Simulation summary

compound & space group & system & theory & remark & result \\
\hline
InP (indium(III) phosphide) & - & phosphorus monovacancy (V_P), charge +3 & PBEsol & a lower structure may have been missed; this charge state may not be the stable one & distance from the vacancy site to its 4 nearest In neighbors 3.13 Å \\
rhombohedral ZnInGaO4 (IGZO) & R3m, rhombohedral & oxygen monovacancy (V_O), ordered model, (1 Ga + 3 In)-coordinated O site, charge +2 & PBEsol & its small supercell probably lowers the symmetry; a lower structure may have been missed; this charge state may not be the stable one & distance from the vacancy site to its 2 nearest In neighbors 2.32 Å; shortest vacancy–Ga distance 2.32 Å; distance of the 3rd closest indium atom from the vacancy center 2.38 Å; distance from the vacancy site to its 2 nearest O neighbors 2.54 Å; distance of the 3rd closest oxygen atom from the vacancy center 2.58 Å \\